First-principles data

crystal, case, functional, remark, "shortest interfacial Cl-W bond, adsorbate Cl to substrate W [Å]"
Me2AlCl on bare W(110), "undissociated, 0.88 molecules/nm²", rev-vdW-DF2, "at best metastable, as a reacted form is lower in r2SCAN+rVV10", 2.54